Simulation summary

compound  space group  case  method  remark  HSE06-BTE ⟨κl⟩ at 800 K [W/m-K]  lowest principal lattice thermal conductivity (LTC) at 800 K from an HSE06 phonon BTE calculation [W/m-K]  highest-to-lowest directional ratio of lattice thermal conductivity κl at 800 K obtained by solving the BTE with HSE06
HfTe4  P4/mcc  temperature: 800  Boltzmann equation in the hybrid HSE06  without scattering by electrons; metallic, and in good metals electrons carry most of the heat; the lattice part leaves out scattering by electrons, so may be too high  1.32  1.08  1.67